DFT results

amorphous Si3N4 film surface with NH2 and NH site densities of 4.3 and 4.3 nm⁻², respectively, dicarbonyl(cyclopentadienyl)(ethyl)ruthenium adsorbed on a full inhibitor layer of acetic acid (bound by AcOH + NH2* → C2H3O2* + NH3; 4.3 per nm²), less one molecule per cell,, 1.16 nm² cell by transition-state theory on ωB97M-V//r²SCAN+rVV10 (remark: not checked against measurements; one patch of a glass that a learned potential made; the slab has a lower form; with estimated vibrations) → Arrhenius activation energy of molecular desorption (250 °C) 0.83 eV, log10 of the rate constant of molecular desorption in s⁻¹ (150 °C) 8.1, log10 of the rate constant of molecular desorption in s⁻¹ (250 °C) 10.0, log10 of the rate constant of molecular desorption in s⁻¹ (350 °C) 11.2
amorphous HfO2 with 6.7 OH/nm², dimethylbis(methylcyclopentadienyl)hafnium adsorbed on a full inhibitor layer of aniline (bound by aniline + OH* → C6H6N* + H2O; 4.2 per nm²), less one molecule per cell,, 1.19 nm² cell by transition-state theory on rev-vdW-DF2//r²SCAN+rVV10 (remark: not checked against measurements; one patch of a glass that a learned potential made; with estimated vibrations) → Arrhenius activation energy of molecular desorption (250 °C) 0.60 eV, log10 of the rate constant of molecular desorption in s⁻¹ (150 °C) 11.2, log10 of the rate constant of molecular desorption in s⁻¹ (250 °C) 12.6
clean Ru(0001) surface, MoCl5 adsorbed on a full inhibitor layer of bis(dimethylamino)dimethylsilane (bound by SiMe2(NMe2)2 → SiC6H17N2* + ½ H2; 1.9 per nm²), 1.57 nm² cell by transition-state theory on rev-vdW-DF2//r²SCAN+rVV10 (remark: not checked against measurements; the adsorbed precursor is ionized, so this holds only at about one per cell; with estimated vibrations) → Arrhenius activation energy of molecular desorption (400 °C) 1.67 eV, log10 of the rate constant of molecular desorption in s⁻¹ (250 °C) 0.7, log10 of the rate constant of molecular desorption in s⁻¹ (400 °C) 4.3, log10 of the rate constant of molecular desorption in s⁻¹ (550 °C) 6.6
bare TiN(100), tetraisopropoxohafnium adsorbed, 1.78 nm² cell by transition-state theory on r²SCAN+rVV10 (remark: not checked against measurements) → Arrhenius activation energy of molecular desorption (250 °C) 4.05 eV, log10 of the prefactor of molecular desorption in s⁻¹ (250 °C) 23.6, log10 of the rate constant of molecular desorption in s⁻¹ (150 °C) -24.7, log10 of the rate constant of molecular desorption in s⁻¹ (250 °C) -15.5, log10 of the rate constant of molecular desorption in s⁻¹ (350 °C) -9.2, log10 of the rate constant of molecular desorption in s⁻¹ (450 °C) -4.7
amorphous SiO2 with 4.1 OH/nm², bis(2,4-dimethylpentadienyl)ruthenium adsorbed on a full inhibitor layer of acetic acid (bound by AcOH + OH* → C2H3O2* + H2O; 3.4 per nm²), 1.45 nm² cell by transition-state theory on optB88-vdW//r²SCAN+rVV10 (remark: not checked against measurements; one patch of a glass that a learned potential made; the slab has a lower form; with estimated vibrations) → Arrhenius activation energy of molecular desorption (250 °C) 0.90 eV, log10 of the rate constant of molecular desorption in s⁻¹ (150 °C) 8.2, log10 of the rate constant of molecular desorption in s⁻¹ (250 °C) 10.3, log10 of the rate constant of molecular desorption in s⁻¹ (350 °C) 11.6
amorphous Al2O3 with 7.2 OH per nm², butyl(dimethylamino)dimethylsilane adsorbed, 2.22 nm² cell by transition-state theory on HSE06-D3(BJ)//r²SCAN+rVV10 (remark: not checked against measurements; one patch of a glass that a learned potential made; the slab has a lower form) → Arrhenius activation energy of molecular desorption (250 °C) 1.30 eV, log10 of the rate constant of molecular desorption in s⁻¹ (150 °C) 5.4, log10 of the rate constant of molecular desorption in s⁻¹ (250 °C) 8.4, log10 of the rate constant of molecular desorption in s⁻¹ (350 °C) 10.4, log10 of the rate constant of molecular desorption in s⁻¹ (450 °C) 11.8
clean W(110) surface, H2O adsorbed on a full inhibitor layer of 2,2,6,6-tetramethyl-3,5-heptanedione (enol) (bound by Hthd → C11H19O2* + ½ H2; 1.3 per nm²), 1.48 nm² cell by transition-state theory on optB88-vdW//r²SCAN+rVV10 (remark: r2SCAN+rVV10 missed its lab check on layers' densities and losses) → Arrhenius activation energy of molecular desorption (250 °C) 0.47 eV, log10 of the rate constant of molecular desorption in s⁻¹ (150 °C) 10.0, log10 of the rate constant of molecular desorption in s⁻¹ (250 °C) 11.1, log10 of the rate constant of molecular desorption in s⁻¹ (350 °C) 11.8, log10 of the rate constant of molecular desorption in s⁻¹ (450 °C) 12.3
clean Cu(111) surface, tetrakis(dimethylamido)hafnium adsorbed on a full inhibitor layer of 2,2,6,6-tetramethyl-3,5-heptanedione (enol) (bound by Hthd → C11H19O2* + ½ H2; 1.3 per nm²), 1.48 nm² cell by transition-state theory on r²SCAN+rVV10 (remark: not checked against measurements; the inhibitors move aside, over an unknown barrier; with estimated vibrations) → Arrhenius activation energy of molecular desorption (250 °C) 0.91 eV, log10 of the prefactor of molecular desorption in s⁻¹ (250 °C) 19.1, log10 of the rate constant of molecular desorption in s⁻¹ (150 °C) 8.3, log10 of the rate constant of molecular desorption in s⁻¹ (250 °C) 10.3, log10 of the rate constant of molecular desorption in s⁻¹ (350 °C) 11.7
hydroxylated monoclinic ZrO2(-111), with 4.5 bridging OH per nm², MoO2Cl2 adsorbed on a full inhibitor layer of ethanol (bound by EtOH + OH* → C2H5O* + H2O; 4.5 per nm²), less one molecule per cell,, 1.33 nm² cell by transition-state theory on ωB97M-V//r²SCAN+rVV10 (remark: not checked against measurements; with estimated vibrations) → Arrhenius activation energy of molecular desorption (400 °C) 2.30 eV, log10 of the rate constant of molecular desorption in s⁻¹ (250 °C) -3.5, log10 of the rate constant of molecular desorption in s⁻¹ (400 °C) 1.5, log10 of the rate constant of molecular desorption in s⁻¹ (550 °C) 4.6
clean C54-TiSi2(001) surface, H2 adsorbed, 1.57 nm² cell by transition-state theory on r²SCAN+rVV10 (remark: not checked against measurements; the slab has a lower form) → Arrhenius activation energy of molecular desorption (250 °C) 0.33 eV, log10 of the prefactor of molecular desorption in s⁻¹ (250 °C) 14.7, log10 of the rate constant of molecular desorption in s⁻¹ (150 °C) 10.8, log10 of the rate constant of molecular desorption in s⁻¹ (250 °C) 11.5, log10 of the rate constant of molecular desorption in s⁻¹ (350 °C) 12.0, log10 of the rate constant of molecular desorption in s⁻¹ (450 °C) 12.4
OH-terminated a-WO3 (4.1 OH/nm²) as a model for tungsten native oxide, methoxo(methyl)bis(methylcyclopentadienyl)hafnium adsorbed, 1.46 nm² cell by transition-state theory on rev-vdW-DF2//r²SCAN+rVV10 (remark: not checked against measurements; one patch of a glass that a learned potential made) → Arrhenius activation energy of molecular desorption (250 °C) 1.02 eV, log10 of the rate constant of molecular desorption in s⁻¹ (150 °C) 9.0, log10 of the rate constant of molecular desorption in s⁻¹ (250 °C) 11.4, log10 of the rate constant of molecular desorption in s⁻¹ (350 °C) 12.9
clean Mo(110) surface, GaCl3 adsorbed on a full inhibitor layer of aniline (bound by aniline → C6H6N* + ½ H2; 2.6 per nm²), less one molecule per cell,, 1.54 nm² cell by transition-state theory on rev-vdW-DF2//r²SCAN+rVV10 (remark: not checked against measurements; with estimated vibrations) → Arrhenius activation energy of molecular desorption (250 °C) 1.41 eV, log10 of the rate constant of molecular desorption in s⁻¹ (150 °C) 0.4, log10 of the rate constant of molecular desorption in s⁻¹ (250 °C) 3.6, log10 of the rate constant of molecular desorption in s⁻¹ (350 °C) 5.8
amorphous TiO2 with 4.1 OH/nm², tetrakis(dimethylamido)hafnium adsorbed on a full inhibitor layer of trimethoxy(propyl)silane (bound by Si(nPr)(OMe)3 + H* → SiC5H13O2* + CH4O; 2.0 per nm²), less one molecule per cell,, 1.46 nm² cell by transition-state theory on optB88-vdW//r²SCAN+rVV10 (remark: not checked against measurements; one patch of a glass that a learned potential made; with estimated vibrations) → Arrhenius activation energy of molecular desorption (250 °C) 1.15 eV, log10 of the rate constant of molecular desorption in s⁻¹ (150 °C) 5.4, log10 of the rate constant of molecular desorption in s⁻¹ (250 °C) 8.0, log10 of the rate constant of molecular desorption in s⁻¹ (350 °C) 9.8
amorphous Ta2O5 with 4.7 OH per nm², bis(ethylcyclopentadienyl)ruthenium adsorbed on a full inhibitor layer of acetylacetone (enol) (bound by Hacac + OH* → C5H7O2* + H2O; 3.1 per nm²), 1.27 nm² cell by transition-state theory on rev-vdW-DF2//r²SCAN+rVV10 (remark: not checked against measurements; crowded by its periodic images; one patch of a glass that a learned potential made; the slab has a lower form; with estimated vibrations) → Arrhenius activation energy of molecular desorption (250 °C) 0.69 eV, log10 of the rate constant of molecular desorption in s⁻¹ (150 °C) 10.0, log10 of the rate constant of molecular desorption in s⁻¹ (250 °C) 11.6, log10 of the rate constant of molecular desorption in s⁻¹ (350 °C) 12.6
bare Co(0001), (benzene)(1,3-cyclohexadiene)ruthenium adsorbed, 0.84 nm² cell by transition-state theory on r²SCAN+rVV10 (remark: crowded by its periodic images; the adsorbed molecule has a nearly broken bond) → Arrhenius activation energy of molecular desorption (250 °C) 2.36 eV, log10 of the prefactor of molecular desorption in s⁻¹ (250 °C) 17.7, log10 of the rate constant of molecular desorption in s⁻¹ (150 °C) -10.4, log10 of the rate constant of molecular desorption in s⁻¹ (250 °C) -5.0, log10 of the rate constant of molecular desorption in s⁻¹ (350 °C) -1.3, log10 of the rate constant of molecular desorption in s⁻¹ (450 °C) 1.2